Simulation summary

vacant O site near the boundary between non-crystalline SiO2 and non-crystalline InGaZnO4 (model 2) (1.8 Å into the amorphous SiO2 from interface 1, total charge 0, reaction: Si-Si + NH3 → Si-NH2 + H-Si) was studied in r2SCAN+rVV10 + transition-state theory with a kT/h prefactor (remark: one path at one site in one model; may include a change elsewhere in the stack; more than one step, with one saddle converged; not checked against measurements), where its log10 of the zero-point-energy-corrected forward reaction frequency in Hz (s⁻¹) at 125 °C equals 6.9, its log10 of the zero-point-energy-corrected forward reaction frequency in Hz (s⁻¹) at 400 °C equals 9.6, its log10 of the ZPE-corrected reverse rate constant in s⁻¹ at 125 °C equals -21.3 and its log10 of the ZPE-corrected reverse rate constant in s⁻¹ at 400 °C equals -7.1. Within HISS + transition-state theory with a kT/h prefactor, an unsaturated bond on a Ge atom bonded to three other Ge atoms, close to the interface of GeO2 on Ge(001) (0.9 Å into the Ge from interface 1, total charge 0, reaction: Ge-H + HF → Ge-F + H2) (remark: one path at one site in one model; may include a change elsewhere in the stack; not checked against measurements) is found to have a log10 of the zero-point-energy-corrected forward reaction frequency in Hz (s⁻¹) at 125 °C of -9.2, a log10 of the zero-point-energy-corrected forward reaction frequency in Hz (s⁻¹) at 400 °C of 0.0, a log10 of the ZPE-corrected reverse rate constant in s⁻¹ at 125 °C of -7.3 and a log10 of the ZPE-corrected reverse rate constant in s⁻¹ at 400 °C of 1.2.